Simulation summary

ωB97M-V//ωB97X-D3(BJ) run on the gas-phase dissociative ionization e⁻ + Sb(OMe)2 → Sb(OMe) + OCH3⁺ (rearranged) + 2 e⁻ (remark: not checked against measurements) finished: reaction threshold energy from thermochemistry at 0 K = 10.00 eV
RPBE//r2SCAN+rVV10 run on Ge-terminated Si(001)-(2×1), clean apart from the reaction site, with Ge as the top atomic layer, reaction SiCl3* → SiCl2* + Cl* (decomposition of an adsorbed fragment; the group's Cl moves to a surface Ge atom that is two bonds from its site, and its Si atom bonds to a surface Ge atom that is two bonds from its site) at the two atoms of one dimer (Ge-SiCl3 and Ge-Cl), cell cross-section 2.36 nm² parallel to the surface (remark: not checked against measurements; a state with two lone dangling bonds may have a lower, spin-polarized form) finished: reaction energy (ΔE_rxn) = 0.56 eV
RPBE + defect scattering theory run on Rh2Si in Pnma, Si self-interstitial (remark: not checked against measurements; a host atom left its site as it relaxed; may depend on the cell's size) finished: orientationally averaged specific residual resistivity (dilute limit) = 94.3 μΩ cm per at.%
optB88-vdW//r2SCAN+rVV10 run on pristine W(110), reaction Mo(PhEt)2 → C16H19Mo* + H* (by C-H scission; Mo(PhEt)2 = bis(ethylbenzene)molybdenum), cell footprint 1.13 nm² (remark: r2SCAN+rVV10 missed its lab check on barriers; a lower, reacted state exists; crowded by its periodic images; the adsorbed molecule has a nearly broken bond) finished: E_a from the adsorbed state = 0.96 eV
HSE06 ΔSCF on r2SCAN+rVV10 geometries run on AlN(10-10) (clean surface), C atom (in CH3; bonded to 3 H, and to Al of the surface) of reacted AlMe3 (split into C2H6Al (on Al and N) and CH3 (on Al)), adsorption density 1.08 nm⁻² (remark: not checked against measurements; other products may be lower) finished: ΔE_B(C 1s) relative to gaseous Me3Al (reference C bound to 3 H and Al) = -1.72 eV
scalar-relativistic LDA run on an isolated pair of neutral Br and La atoms, lowest electronic state found, head-on collision, by centre-of-mass energy (remark: not checked against measurements) finished: apsis of the collision at 1000 eV = 0.687 Å, apsis of the collision at 3000 eV = 0.4847 Å
scalar-relativistic r2SCAN run on isolated neutral Al–Sb atom pair, lowest electronic state found, positive when Sb carries the partial positive charge finished: dipole at 0.2 Å internuclear separation = -1.57 D, dipole at 0.25 Å internuclear separation = -2.51 D, dipole at 0.3 Å internuclear separation = 0.07 D, dipole at 0.35 Å internuclear separation = -0.80 D, dipole at 0.45 Å internuclear separation = -1.90 D, dipole at 0.5 Å internuclear separation = -0.88 D
ωB97X-D3(BJ) run on protonolysis reaction Al(CH3)2Cl(g) + HI(g) → Al(CH3)2I(g) + HCl(g) finished: reacting Al-Cl bond length in reactant 1 = 2.11 Å, Al-Cl Mayer BO (reacting bond, reactant 1) = 1.14, Hirshfeld charge q_Al in reactant 1 = 0.58 e, R_H–I (reacting bond in reactant 2) = 1.61 Å, Mayer bond order of the reacting H-I bond in the second reactant = 0.99
r2SCAN run on elemental silicon in Fd-3m, ordered alloy with O on 1 of 16 Si sites, neutral Imm2 Si15O cell, uniaxial tension along [111], other stress components relaxed (remark: the cell distorts with no load, and only one orientation of that was followed) finished: tensile Cauchy stress σ at a strain of 1% = 1.53 GPa, tensile Cauchy stress σ at a strain of 2.5% = 3.71 GPa, tensile Cauchy stress σ at a strain of 5% = 7.17 GPa, tensile Cauchy stress σ at a strain of 7.5% = 10.3 GPa, tensile Cauchy stress σ at a strain of 10% = 13.0 GPa, tensile Cauchy stress σ at a strain of 12.5% = 15.2 GPa
r2SCAN run on amorphous InGaZnO4 with a low mass density of 5.53 g cm⁻³, In atom (bonded to 5 O; to 6 O without the defect; 2.49 Å from the defect) at an O vacancy (charge +2; the missing O was bonded to 3 In and 1 Ga; nearest metals In at 1.7 Å, Ga at 2.5 Å, In at 2.5 Å, In at 2.6 Å and Zn at 3.0 Å) (remark: not checked against measurements; a learned potential made the glass; includes a lasting rearrangement of the glass; without the cell's charged background, about 0.2 eV higher per unit of positive charge; with the core hole its sign may differ) finished: initial-state chemical shift of the In 1s binding energy from its mean in the defect-free film = 0.01 eV, initial-state In 1s core-level shift (CLS) from the same atom's binding energy in the pristine structure = 0.04 eV
harmonic transition-state theory on optB88-vdW//rev-vdW-DF2 run on dissociation of adsorbed CHCCCH into adsorbed CHCCC and H on Mo(110) (remark: the same calculation in rev-vdW-DF2 missed its lab check on barriers) finished: log10 k_fwd (s⁻¹) at 200 °C = 4.4, log10 k_fwd (s⁻¹) at 300 °C = 5.9, log10 k_fwd (s⁻¹) at 400 °C = 7.0, log10 of the reverse rate constant in s⁻¹ at 300 °C, per site at unit coverages = 3.6, log10 of the reactive uptake coefficient per gas-surface collision at T = 300 °C = 0.0
RPBE on rescaled rev-vdW-DF2 geometries run on outward diffusion of H at the Si-terminated MnP-type RhSi(011) surface, axes b < a < c, 1.3 H atoms/nm², from its most stable site 2.15 to 4.3 Å deep to that up to 2.15 Å deep (remark: not checked against measurements) finished: overall activation energy (no ZPE) = 0.38 eV
PBEsol run on L21 AgAuZn2 (remark: not checked against measurements) finished: electron-phonon interaction constant lambda = 0.425, transport EPC constant λ_tr = 0.473, Allen-Dynes logarithmic average phonon frequency = 7.80 meV
HSE06 ΔSCF on r2SCAN+rVV10 geometries run on bare m-HfO2(001) surface, C atom (bonded to H and 2 C; one of 5 alike) of intact adsorbed aniline, adsorption density 0.95 nm⁻² (remark: not checked against measurements; the surface is metastable, as it has a lower form) finished: core-level C 1s binding-energy shift (relative to C bonded to H and 2 C in gaseous aniline, 1.39 and 1.39 Å from its heavy neighbours) = 0.24 eV
PBEsol run on the Σ13 (510)[001] symmetric tilt grain boundary in fluorite CoSi2 (remark: not checked against measurements; may include another fault beside the boundary; a lower structure may exist; may depend on the cell's size) finished: W_sep = 3.74 J/m2
harmonic transition-state theory on r2SCAN+rVV10//rev-vdW-DF2 run on reaction Ti(CH3NCH2)(N(CH3)2)* → Ti(N(CH3)2)* + CH3NCH2* on Si/Ti-terminated C54-TiSi2(131) (axes a < b < c) (remark: the same calculation in rev-vdW-DF2 missed its lab check on barriers; the barrier may be too low, as DFT didn't follow the whole path) finished: log10 k_fwd (s⁻¹) at 200 °C = -6.5, log10 k_fwd (s⁻¹) at 300 °C = -3.2, log10 k_fwd (s⁻¹) at 400 °C = -0.9, log10 of the reverse rate constant in s⁻¹ at 300 °C, per site at unit coverages = 6.4
r2SCAN run on cubic diamond (carbon), As-O pair (As(C)–O(C)), defect charge of +1 (remark: such values missed their lab check) finished: initial-state C 1s core-level binding-energy shift relative to the perfect crystal, averaged over 2 atoms 1.9 Å from the defect center = 2.71 eV, initial-state C 1s BE shift vs. pristine bulk (one atom, 2.0 Å from defect center) = -0.14 eV, initial-state C 1s BE shift vs. pristine bulk (one atom, 2.1 Å from defect center) = 0.50 eV, initial-state C 1s core-level binding-energy shift relative to the perfect crystal, averaged over 2 atoms 2.4 Å from the defect center = 0.62 eV, initial-state C 1s core-level binding energy shift relative to the pristine crystal, averaged over 2 atoms at 2.5 Å from the defect center (lower value of 2 inequivalent site types at that distance) = 0.82 eV, initial-state C 1s core-level binding energy shift relative to the pristine crystal, averaged over 2 atoms at 2.5 Å from the defect center (higher value of 2 inequivalent site types at that distance) = 1.35 eV
RPBE run on Pt2Mo-type VNi2 (remark: not checked against measurements) finished: S_F, summed over both spins = 43.6 Å⁻², average Fermi velocity = 3.64 ×10⁵ m/s, N(E_F) = 0.962 states/(eV atom)
B3LYP-D4/C-PCM run on the aqueous cleavage of the Si-Si bond of SiF-Si at a corner of a ten-atom cage cut from silicon and capped with H, as on a (111) face (a cluster model of silicon) by OH⁻, 3 further explicit waters, etchant at 1 mol/L, associative path (remark: this method missed its lab check) finished: Gibbs energy change at 25 °C on going from the structure at the foot of the ωB97M-V barrier to the one at its top = 56.0 kJ mol⁻¹
r2SCAN-D4//ωB97X-D3(BJ) run on dissociative electron ionisation of an isolated IrClBr molecule giving neutral IrBr, Cl⁺ and 2 outgoing electrons (remark: not checked against measurements) finished: reaction threshold energy from thermochemistry at 0 K = 17.19 eV
transition-state theory on HSE06-D3(BJ)//r2SCAN+rVV10 with a ωB97M-V cluster correction run on β-Si3N4(0001) surface with 6.0 NH2 groups and 6.0 NH groups per nm², etch step (*N)2(*NH)SiH + HF(g) + H2O(g) → (*N)2(*NH)SiF + H2(g) + H2O(g) (HF replacing H, with H2O as the proton's relay), computational cell spanning 1.50 nm² in the surface plane (remark: r2SCAN+rVV10 missed its lab check on barriers; a higher saddle may lie on the way) finished: log10(k/s⁻¹) for barrier crossing from the adsorbed state at 25 °C = -22.8, log10(k/s⁻¹) for barrier crossing from the adsorbed state at 250 °C = -7.6, log10(k/s⁻¹) for barrier crossing from the adsorbed state at 600 °C = 0.5
r2SCAN run on amorphous In-Ga-Zn oxide (In:Ga:Zn = 2:1:1), O atom (bonded to 1 In, 1 Ga and 1 Zn; to 1 In, 2 Ga and 1 Zn without the defect; 3.22 Å from the defect) at interstitial H (charge +1; as a hydroxyl; nearest metals Zn at 2.4 Å, Ga at 2.5 Å, In at 2.7 Å, Zn at 2.8 Å and Ga at 3.1 Å) (remark: such values missed their lab check; a learned potential made the glass) finished: C_Q (e²qQ/h) of ¹⁷O = 3.41 MHz, electric field gradient asymmetry parameter = 0.79
r2SCAN+rVV10 run on one cadmium atom on an unsupported, defect-free monolayer of InSe, landing site, 64 atoms in the sheet supercell finished: E_HOMO vs. vacuum level on the side with the atom = -5.48 eV, E_LUMO vs. vacuum level on the side with the atom = -4.15 eV
r2SCAN+rVV10 run on MeOH adsorbed on bare θ-TaN(0001), ending in Ta, coverage 1.12 per nm², intact (remark: the surface is metastable, as it has a lower form; at best metastable, as a reacted form is lower in r2SCAN+rVV10) finished: d_min(O_ads-Ta_surf) = 2.20 Å, largest change in C–O bond distance upon adsorption = 0.028 Å, largest change in O–H bond distance upon adsorption = 0.010 Å, largest change in C–H bond distance upon adsorption = -0.007 Å
LAK on r2SCAN geometries run on amorphous indium-zinc oxide (1:3 In:Zn), Zn atom (neighbours O at 1.96, 2.01 and 2.03 Å; H at 1.67 Å; nearest metal Zn at 2.83 Å; 1.67 Å from the defect) at an O vacancy holding one H (charge +1; as H on metal; the missing O was bonded to 1 In and 3 Zn; nearest metals Zn at 1.9 Å, Zn at 1.9 Å, Zn at 2.5 Å, In at 2.7 Å and In at 3.3 Å) (remark: such values missed their lab check; a learned potential made the glass; the structure isn't a minimum in HSE06) finished: nuclear quadrupole coupling constant C_Q of ⁶⁷Zn = 17.1 MHz, electric field gradient asymmetry parameter = 0.57
HSE06 (partly with r2SCAN force constants) + T-matrix and Boltzmann transport run on gallium monoarsenide, substitutional C on the Ga site, -1 charge state, 1 × 10²⁰ defects per cm³, at 300 K within the relaxation time approximation, excluding scattering by free carriers (remark: the same calculation in r2SCAN missed its lab check on dopants that give free carriers; the defect's scattering is probably a little low; from a small supercell, whose images affect the defect strongly; the force constants are rough) finished: cut-off frequency below which phonon modes account for 50% of the lattice heat conduction = 1.4 THz, Λ_ph at 50% cumulative κ_ph = 140 nm
LDA run on wurtzite GaN alloyed with La at 25% of the cation sites, zero stress, one Ga36La12N48 special quasirandom structure (SQS), single-domain (remark: the same calculation in r2SCAN+rVV10 missed its lab check) finished: piezoelectric modulus d33 = 9.5 pm/V, piezoelectric modulus d31 = -5.5 pm/V, piezoelectric modulus d15 = -11.6 pm/V, substrate-clamped piezoelectric response d33,f along c = 4.81 pm/V
rev-vdW-DF2 run on NH* on Si-terminated PtSi(011) (axis setting b < a < c), 1.58 nm² of surface per periodic cell (remark: not checked against measurements; the surface itself rearranges; may be far too high, as forms that rebuild the surface were set aside) finished: average formation energy per adsorbate at a coverage of 10.1 nm⁻², relative to gas-phase NH3 and H2 = 0.24 eV, average formation energy per adsorbate at a coverage of 13.3 nm⁻², relative to gas-phase NH3 and H2 = 0.47 eV
ωB97X-D3(BJ) run on transition state for the oxidative addition reaction IrCl(CO)2 + NH3 → IrH(NH2)Cl(CO)2 in the gas phase, on the S = 0 spin surface finished: interatomic distance R(N-H) of the cleaving bond = 1.66 Å, Mayer bond index of the breaking N···H bond = 0.31, incipient Ir–N bond distance = 2.00 Å, MBO(Ir···N) for the bond being formed = 0.77, incipient Ir–H bond distance = 1.60 Å, MBO(Ir···H) for the bond being formed = 0.71
HSE06 run on polar orthorhombic (Pca21) HfO2 with Dy on 12.5% of the cation sites and compensating vacancies on 3.12% of the O sites, cell and ions relaxed to zero stress, single Hf28Dy4O62 SQS cell, single-domain state, 1 along the long axis, 3 along P measured from the fluorite phase (remark: not checked against measurements) finished: elastic stiffness constant C11 = 324 GPa, elastic stiffness constant C22 = 386 GPa, elastic stiffness constant C33 = 390 GPa, elastic stiffness constant C23 = 130 GPa, elastic stiffness constant C13 = 102 GPa, elastic stiffness constant C12 = 135 GPa
HSE06 run on cubic BAs in F-43m, interstitial Zn (remark: a lower state may be missing; a further charge may be stable; this method missed its lab check) finished: highest stable charge q = 2 e, minimum stable charge state = 0.00 e
PBEsol on rescaled r2SCAN geometries run on Ni2Si in Pnma, H trapped at a vacancy of Si (remark: not checked against measurements) finished: base-10 logarithm of the number of vacancies per host atom needed to bind half of the hydrogen atoms at 100 °C = -15.4, base-10 logarithm of the number of vacancies per host atom needed to bind half of the hydrogen atoms at 400 °C = -8.7, base-10 logarithm of the number of vacancies per host atom needed to bind half of the hydrogen atoms at 800 °C = -5.5